DFT results

An O atom (bonded to 4 In; 2.85 Å from the defect) at interstitial H (charge -1; as a hydroxyl; nearest metals In at 2.6 Å, In at 2.7 Å, In at 2.8 Å, In at 2.9 Å and In at 3.0 Å) in amorphous In2O3 was studied in HSE06 on r²SCAN geometries (remark: such values missed their lab check; a learned potential made the glass; metals trap two of the electrons, and in HSE06 such forms are almost never as stable as charge +1; includes a lasting rearrangement of the glass), where its quadrupole coupling C_Q of ¹⁷O equals 1.64 MHz.
Within transition-state theory on optB88-vdW//r²SCAN+rVV10, the reaction [C6H6N]* + Ru(EtCp)2 → EtCp* + [C6H6N]Ru(EtCp) (Ru(EtCp)2 = bis(ethylcyclopentadienyl)ruthenium) at a full inhibitor layer of aniline (bound by aniline + OH* → C6H6N* + H2O; 4.5 per nm²) on non-crystalline Al2O3 with 7.2 surface OH groups per square nanometer (in-plane cell area 1.11 nm², pressure of the gas 10 Pa) (remark: not checked against measurements; a surface atom is drawn up, over an unknown barrier; an inhibitor lifts off the surface, over an unknown barrier; from a constrained structure, not a true saddle; one patch of a glass that a learned potential made; the final products' energy is unknown; the slab has a lower form; with estimated vibrations) is found to have a log10 of the net rate per site in s⁻¹, ignoring competing reactions (150 °C) of -61.3, a log10 of the net rate per site in s⁻¹, ignoring competing reactions (250 °C) of -50.1 and a log10 of the net rate per site in s⁻¹, ignoring competing reactions (350 °C) of -42.4.
Within r2SCAN meta-GGA, one absorbed water molecule (undissociated or split into a hydroxyl pair) in an amorphous oxide with cation ratio In:Ga:Zn = 2:1:1 (at a site beside a void where it rests at charge 0 as a whole molecule, with O bonded to Zn at 2.11 Å) (remark: a learned potential made the glass; not checked against measurements, and a related check on crystals missed; one site in one model) is found to have an energy as two hydroxyls less that as the whole molecule of 0.07 eV.
Within a collision-limit estimate on PBE0-D3(BJ), the gas-phase reaction HfCl3(acac) → HfCl2(acac) + Cl (acac: acetylacetonato) (remark: not checked against measurements) is found to have a log10 of an upper bound on the high-pressure rate constant in s⁻¹ (200 °C) of -29.0, a log10 of an upper bound on the high-pressure rate constant in s⁻¹ (300 °C) of -21.1 and a log10 of an upper bound on the high-pressure rate constant in s⁻¹ (400 °C) of -15.5.
Within LAK on r²SCAN geometries, an O atom (bonded to 1 In and 2 Ga; 1.90 Å from the defect) at an O vacancy holding one H (charge +1; as H on metal; the missing O was bonded to 2 In and 1 Ga; nearest metals Ga at 1.5 Å, In at 2.2 Å, In at 2.7 Å, Ga at 3.5 Å and Ga at 3.6 Å) in amorphous InGaZnO4 (cooled at 270 K/ps) (remark: such values missed their lab check; a learned potential made the glass) is found to have a quadrupole coupling C_Q of ¹⁷O of 4.98 MHz.
Within HSE06 on r²SCAN+rVV10 geometries, Lu-doped monoclinic ZrO2 (P21/c) with Lu on 12.5% of cation sites and charge-compensating vacancies on 3.12% of O sites (zero stress, one Zr28Lu4O62 special quasirandom structure (SQS)) (remark: not checked against measurements) is found to have an energy relative to the polar Pca21 phase of -45.2 meV per formula unit.
gaseous SiF2(OMe) (name: difluoro(methoxo)silicon) was studied in binary-encounter-Bethe (BEB) theory on Hartree-Fock orbitals with an ωB97M-V threshold (remark: not checked against measurements), where its total electron-impact ionization cross section at 10 eV equals 0.0566 Å², its total electron-impact ionization cross section at 12 eV equals 0.216 Å², its total electron-impact ionization cross section at 15 eV equals 0.552 Å², its total electron-impact ionization cross section at 20 eV equals 1.58 Å², its total electron-impact ionization cross section at 30 eV equals 4.15 Å² and its total electron-impact ionization cross section at 50 eV equals 6.81 Å².
Al at the coincidence interface of Cu(111) with bcc Ta(110) (area per solute 0.78 nm², surface cell ratio 14:10, relative rotation 10.2°, residual Ta strain 3.1% / -2.7%) was studied in r2SCAN meta-GGA (remark: this method missed its lab check; an idealized interface, with no sites tried inside the Ta; the conductor would break within itself first), where its Rice-Wang change in the work of separation per solute atom (negative if embrittling) (solute on the Ta fracture surface) equals 0.79 eV and its change in the work of separation per area (solute on the Ta fracture surface) equals 0.16 J/m².
Within RPBE//rev-vdW-DF2, CHCHCHCCHCO* → CCHCHCCHCO* + H* on Ir(111) (remark: not checked against measurements) is found to have a reaction energy (each species adsorbed separately) of -0.14 eV.
wurtzite-type AlN with yttrium on 8.33% of the cation sites, filling adjoining basal planes sequentially (Al44Y4N48 supercell, zero stress) was studied in r²SCAN+rVV10 (remark: this method missed its lab check), where its electromechanical coupling kt² equals 7.7 %.
Within harmonic transition-state theory on rev-vdW-DF2, the reaction CHCC* → CHC* + C* on Al/Sc-terminated Al3Sc(111) (remark: this method missed its lab check on barriers; an adsorbed atom has sunk below the surface; a much lower path may exist) is found to have a log10 of the backward rate constant in s⁻¹ (300 °C, per site at unit coverages) of 3.1.
A free-standing 0.75 nm thick (110) film of CoSi2 (space group Fm-3m) (thickness: 4 atomic layers, adsorbate: O (ordered, top side only), coverage: 5 atoms/nm²) was studied in RPBE on rescaled r²SCAN geometries (remark: not checked against measurements), where its adsorption energy per O atom (against ½ O2, negative if bound, without zero-point energy) equals -3.33 eV.
Within r2SCAN meta-GGA, the 4H polytype of SiC (P6₃mc) with nitrogen substituted for 2.08% of its silicon atoms (1.0×10²¹ dopants per cm³) (neutral dopants periodically arranged on hexagonal sites (4 C neighbors, symmetry 3m), undoped lattice constants from r2SCAN, SOC omitted) (remark: not checked against measurements; another form is close in energy, and other methods may prefer it) is found to have a calculated mean energy of the lowest minority-spin impurity band in the gap (above the valence band edge) of 0.27 eV, a calculated bottom of the lowest minority-spin impurity band in the gap (above the valence band edge) of 0.11 eV, a calculated top of the lowest minority-spin impurity band in the gap (above the valence band edge) of 0.47 eV, a filling of the lowest minority-spin impurity band in the gap of 100 %, a share on N of the lowest minority-spin impurity band in the gap of 22 % and a share on N's neighbors of the lowest minority-spin impurity band in the gap of 26 %.
Within LC-ωPBE-D3(BJ)/SMD//B3LYP-D4 with no outer waters and a literature proton hydration energy, the dissociation of [Zn(NO3)(H2O)5]⁺ into [Zn(NO3)(OH)(H2O)3], H2O and H⁺ in water (ligand, in any protonation state: nitrate) (remark: the same calculation in ωB97M-V/SMD missed its lab check; the method's mean absolute error on like measurements is 4.1 log units) is found to have a pKa at 25 °C of 8.7.
a nonpolar o-phase (Pbcn) HfO2 (100) film with 6 layers of metal ions and vacuum on both sides (indexed in a 4.9 × 5.7 × 5.2 Å basis, double-sided HF adsorption, 1 per side per 30 Å² cell) was studied in r²SCAN+rVV10 (remark: not checked against measurements; sensitive to the arrangement of H), where its magnitude of the difference between its faces' vacuum levels equals 0.01 eV and its change in ionisation energy from the bare film (from the bulk band edge, mean of both faces) equals 0.24 eV.
Within r²SCAN+rVV10, Hf(NMe2)4 adsorbed on a free monolayer of WS2 (coverage 0.72 per nm², intact) is found to have a net Bader charge on the adsorbate of 0.03 e and a vacuum level shift on adsorption of -0.15 eV.